| Compound | Space group | Case | Functional | Work function [eV] |
|---|---|---|---|---|
| BaNiGe | Pnma | (100) surface, no spin | DFT-r2SCAN | 2.7 |
| CsPt₂ | Cmmm, no. 65 | (111) face | DFT-PBE | 2.0 |
| Ba3Ir2Ga | P-31m | (10-10) surface | DFT-r2SCAN | 2.5 |
| Ac₂LuMg | Fm-3m, no. 225 | (110) face | DFT-r2SCAN | 3.1 |
| Au₂Th | P6/mmm, no. 191 | (0001) face | DFT-r2SCAN | 3.9 |
| Te₄Zr₅ | I4/m, no. 87 | (210) face | r2SCAN+rVV10 | 3.5 |
| YTiSi | P4/nmm | (001) surface | DFT-PBE | 2.9 |
| Li3Sc4Po8 | P-3m1 | (0001) surface | r2SCAN+rVV10 | 5.6 |
| Ca2Sb | I4/mmm | (001) surface | DFT-PBE | 2.6 |
| AcPt | Cmcm | (111) surface | DFT-PBE | 2.9 |
| half-Heusler BiMgNi | - | (110) face, non-spin-polarized | DFT-r2SCAN | 4.2 |
| VZn₃ | Pm-3m, no. 221 | (111) face | DFT-PBE | 4.3 |
| ThNi2Ge2 | I4/mmm | (103) surface, no spin | r2SCAN+rVV10 | 4.1 |
| ReSc | P4/nmm, no. 129 | (001) face | DFT-PBE | 3.8 |
| BaGa₂Ni | Cmcm, no. 63 | (010) face, non-spin-polarized | DFT-r2SCAN | 1.6 |
| LiPt | Pm-3m, no. 221 | (210) face | DFT-PBE | 3.9 |
| As₃KPa₂ | P-3m1, no. 164 | (0001) face | DFT-PBE | 1.2 |
| Th2Ge2Sb | I4/mmm | (001) surface | r2SCAN+rVV10 | 3.7 |
| IrPtSi | Pnma | (301) surface | DFT-r2SCAN | 5.1 |
| Au₅CsSn₄ | P-3m1, no. 164 | (10-12) face | DFT-PBE | 3.6 |
| BaPtGe | P213 | (210) surface | DFT-r2SCAN | 3.1 |
| Au₂BaGe₂La | P-3m1, no. 164 | (01-12) face | DFT-PBE | 3.6 |
| CaPtSr | F-43m, no. 216 | (110) face | r2SCAN+rVV10 | 2.8 |
| AcInSi | Imma | (112) surface | DFT-r2SCAN | 3.6 |